With rev-vdW-DF2//r2SCAN+rVV10, we obtain for the reaction Mo(NMe2)4 → C8H23MoN4* + H* (by C-H scission, on the surface's metal atoms; Mo(NMe2)4 = tetrakis(dimethylamido)molybdenum) at a full inhibitor layer of butanethiol (bound by BuSH → C4H9S* + ½ H2; 5.6 per nm²), less one molecule per cell, on pristine TiN(100) (simulation cell cross-section 1.78 nm²) (remark: not checked against measurements; from a constrained structure, not a true saddle; its electronic state is in doubt; the inhibitors move aside, over an unknown barrier; the reference layer relaxed to a lower form) an activation barrier relative to the adsorbed state of 4.16 eV.
With DFT (PBEsol), we obtain for the band of the rock of CH3 bonded to C (mixed with the C-C stretch of CH3 bonded to C; the lower in wavenumber of 2 such; one mode per cell) at the reacting site after the step EtSH → SEt* + H* (EtSH dissociates at a bond to H) on pristine Ru(0001) slab (supercell cross-section 1.0 nm²) (remark: not checked against measurements; the product may have lower forms) a surface-normal component of the infrared intensity per cell of 5.7 km/mol.